Computed values

Within DFT-HSE06, Mg2HfPt3 (space group P4/mmm) is found to have a density of states N(E) averaged over approximately EF ± 0.2 eV of 0.266 states/eV per atom.
TaGe2 (space group P6222) (at 15 GPa) was studied in DFT-PBEsol, where its density of states N(E) averaged over approximately EF ± 0.2 eV equals 0.361 states/eV per atom.
Within LAK, AlCuN (space group P4/nmm) (at 12 GPa) is found to have a density of states N(E) averaged over approximately EF ± 0.2 eV of 0.086 states/eV per atom.
Within DFT-r2SCAN, AuSnSb2 (space group Cmmm) (at 2 GPa) (remark: doubtful) is found to have a density of states N(E) averaged over approximately EF ± 0.2 eV of 0.418 states/eV per atom.
Within DFT-r2SCAN, Mo2TiTe6 (space group R-3) (on the lattice of Hf2TiTe6) is found to have a density of states N(E) averaged over approximately EF ± 0.2 eV of 0.475 states/eV per atom, a spin polarization near the Fermi level of 70.79 % and a max. atomic spin moment ms of 2.160 μB.
Pt3Rh (space group Pm-3m) was studied in vdW-DF-C09, where its density of states N(E) averaged over approximately EF ± 0.2 eV equals 1.819 states/eV per atom and its avg. Fermi velocity vF equals 3.134 10⁵ m/s.
1T-vanadium diselenide (+0.8% biaxial strain in the (0001) plane) was studied in r²SCAN+D3(BJ)+SOC, where its density of states N(E) averaged over approximately EF ± 0.2 eV equals 0.532 states/eV per atom, its max. atomic spin moment ms equals 1.340 μB and its largest magnitude of the atomic orbital moment μL equals 0.026 μB.
Within DFT-PBEsol, MgLaGe2 (space group P4/mmm) (on the lattice of MgLaSn2) is found to have a density of states N(E) averaged over approximately EF ± 0.2 eV of 0.580 states/eV per atom and an avg. Fermi velocity vF of 6.328 10⁵ m/s.